Simulation summary

Within SCAN, Cu2CaSiSe4 [I-42m] (remark: doubtful: it includes the strain energy of another functional's geometry) is found to have an E$_{form}$ of -0.76 eV atom⁻¹.